DFT results

According to HSE06, Zn on Al's site next to Zr on Al's site in wurtzite AlN (space group P63mc) (remark: at or just beyond a band edge in HSE06) has a (-1/-2) defect level above the top of the valence band of 5.90 eV and a (-1/-2) defect level below the bottom of the conduction band of -0.30 eV.
At the HSE06 level, a $\mathrm{C_{N}}$ center in BeAl$_2$SiN$_4$ (space group I$\bar{4}$2m) shows a (+3/+1) defect level above the top of the valence band of 0.11 eV, a (+3/+1) defect level below the bottom of the conduction band of 4.58 eV, a (+1/0) defect level above the top of the valence band of 1.08 eV, a (+1/0) defect level below the bottom of the conduction band of 3.61 eV, a (0/-1) defect level above the top of the valence band of 2.06 eV and a (0/-1) defect level below the bottom of the conduction band of 2.63 eV.